Calculated properties

crystal, space group, theory, remark, result
MnZnTeSe, "R3m, rhombohedral", r²SCAN+rVV10 shifted to the HSE06 gap, -, ordinary-ray index of refraction at a wavelength of 589 nm 2.77; real part of the refractive index for E ∥ c at 589 nm 2.74
Cu2Pt8Hf, "C2/m, monoclinic", DFT-r2SCAN, -, closest Pt–Cu contact distance 2.69 Å; closest Hf–Pt contact distance 2.77 Å
AlLiS3O6Cl4, "Pnma, orthorhombic", r²SCAN+rVV10, -, C11 26.7 GPa; C12 4.1 GPa; C13 7.5 GPa; C22 27.7 GPa; C23 8.9 GPa; C33 18.5 GPa
RbCrSe2, R-3m, r²SCAN+rVV10 shifted to the HSE06 gap, -, ordinary-ray index of refraction at a wavelength of 589 nm 3.51; real part of the refractive index for E ∥ c at 589 nm 2.91
VLi2F6, "P4_2/mnm, tetragonal", r²SCAN+U, -, modulus of the vanadium nuclear quadrupole coupling e²Qq/h 12.1 MHz; highest ν_NQR(V) 2.59 MHz
Rh3Ru3Ta2, "Pmmm, orthorhombic", DFT-r2SCAN, "metallic, and in good metals electrons carry most of the heat", B/G 1.96; longitudinal elastic wave velocity (vl) 5.92 km/s; vt 3.27 km/s; average sound velocity 3.64 km/s; TD 445 K; minimal lattice thermal conductivity (k_min) 1.2 W/(m·K)
C14H10F3NO, "P-1, triclinic", r²SCAN+rVV10, -, closest H–N contact distance 1.02 Å; closest C–H contact distance 1.08 Å; closest C–O contact distance 1.23 Å; closest C–F contact distance 1.34 Å; C–C nearest-neighbor distance 1.39 Å
LaMgAu2Zn2, P-3m1, DFT-r2SCAN, -, C11 146 GPa; C12 80.0 GPa; C13 57.6 GPa; C33 102 GPa; C44 4.7 GPa; C14 1.9 GPa
bcc In, -, DFT-r2SCAN, -, In 5s electron count per atom (filled states) 1.3; In 5s-band center vs. EF (occupied states) -4.45 eV; In 5p electron count per atom (filled states) 1.7; In 5p-band center vs. EF (occupied states) -3.56 eV
YHS, "P-6m2, hexagonal", DFT-r2SCAN, -, closest Y–H contact distance 2.16 Å; closest Y–S contact distance 2.86 Å
Ag2Nb4O11, R-3c, DFT-r2SCAN, -, electron density-of-states effective mass 7.5 m_0; effective density of states in the conduction band at 300 K 5.1e+20 per cm³; energy distance from the lowest conduction band to the next 0.00 eV; hole effective mass mh* 4.0 m_0; hole DOS mass mdh 8.8 m_0; effective density of states in the valence band at 300 K 6.6e+20 per cm³
Zn11Yb, "I4_1/amd, tetragonal", DFT-r2SCAN, "metallic, and in good metals electrons carry most of the heat", B/G 1.65; longitudinal elastic wave velocity (vl) 4.47 km/s; vt 2.59 km/s; average sound velocity 2.88 km/s; TD 345 K; minimal lattice thermal conductivity (k_min) 0.87 W/(m·K)